Calculated properties

1. Ga6Al4P8SbAs [Pm]: PBEsol+D3(BJ) (remark: doubtful: it includes the strain energy of another functional's geometry) energy of mixing ΔE_mix (reference states: Ga3Al2P4As and Ga3Al2P4Sb, both in space group R3m) 0.777 meV atom⁻¹